Compound & System & Functional & Remark & Result \\
\hline
elementary step H$_{2}$O* → OH* + H* on O-covered Mo(110) with 10.7 preadsorbed O atoms per nm² & surface cell area 1.12 nm² & harmonic transition-state theory on optB88-vdW//rev-vdW-DF2 & the same calculation in rev-vdW-DF2 missed its lab check on clean surfaces' barriers; the layer rearranges into a lower form than its reference; the layer has a lower arrangement that the search missed; counts from the reactant's rearranged layer & log10 of the forward rate constant in s⁻¹ (200 °C) 5.4; log10 of the forward rate constant in s⁻¹ (300 °C) 6.7; log10 of the forward rate constant in s⁻¹ (400 °C) 7.6; log10 of the backward rate constant in s⁻¹ (300 °C, per site at unit coverages) -1.8 \\
the reaction RuCl2(CO)3* → RuCl(CO)3* + Cl* on Ru(0001) & - & harmonic transition-state theory on rev-vdW-DF2 & this method missed its lab check on barriers; it probably has a faster way to split; further bonds break past the saddle & log10 of the forward rate constant in s⁻¹ (200 °C) 12.0; log10 of the forward rate constant in s⁻¹ (300 °C) 12.1; log10 of the forward rate constant in s⁻¹ (400 °C) 12.1; log10 of the backward rate constant in s⁻¹ (300 °C, per site at unit coverages) 5.7; log10 of the reaction probability per collision from the gas (300 °C) 0.0 \\